CdZnSe2 (R3m), in the unit cell of MgZnSe2 by PBEsol (remark: without LO-TO splitting) -> highest phonon wavenumber at q = 0 (without LO–TO splitting) 226 cm^-1
MoZrN2 (P4/nmm) by r²SCAN -> crystal density 8.092 g/cm3, average nearest-neighbor distance 2.195 Å, unit-cell parameter a 3.114 Å, unit cell dimension c 9.108 Å, average Mo-site bond length (6 nearest neighbors) 2.221 Å
cubic lithium antimonide, +1% strain along the [111] axis, no transverse cell relaxation by HSE06@PBE -> theoretical band gap 1.19 eV; vs lab value: unstrained Li3Sb (β, Fm-3m): band gap 1.25 eV
Ga (Cmce), at 5 GPa by PBE -> DOS near EF (about ±0.2 eV) 0.200 states/eV per atom
D022 vanadium trialuminide (I4/mmm), [110] axis strained uniaxially by +3% by PET-OMAD-S (machine-learned potential) -> ΔE vs. the undeformed cell 9.375 meV/atom, uniaxial stress (tension positive) 6.910 GPa
L10 titanium aluminide, at p = 6 GPa by LDA (remark: without LO-TO splitting) -> highest phonon wavenumber at q = 0 (without LO–TO splitting) 345 cm^-1
B2NP (P3m1) by GFN1-xTB (tight binding) -> reciprocal of the direction-averaged inverse hole effective mass 0.366 mₑ, Hill shear modulus 174.3 GPa, polycrystalline Young's modulus (Hill) 412.7 GPa, stiffness matrix element C11 435.2 GPa, stiffness matrix element C12 85.20 GPa
zinc-blende gallium phosphide, at p = 2 GPa by PBEsol -> bulk modulus 93 GPa; vs lab value: GaP (zincblende, F-43m) at ambient pressure: bulk modulus 88 GPa
Ti2InC MAX phase by PBEsol -> volume per atom 14.7 A^3/atom
CaAl2C2 (P-3m1) by SevenNet-l3i5 (machine-learned potential) -> stiffness matrix element C44 74.72 GPa, Voigt-Reuss-Hill Poisson ratio ν_VRH 0.197, longitudinal sound velocity vl (polycrystalline) 8.970 km s⁻¹, shear sound speed (polycrystalline) 5.508 km s⁻¹, Debye temperature from elastic constants 765.1 K
antiperovskite Ti3InC (Pm-3m) by PET-OMat-S (machine-learned potential) -> volume per atom 15.3 A^3/atom
ScGaAlN3 (P3m1) by LDA -> bulk modulus 256 GPa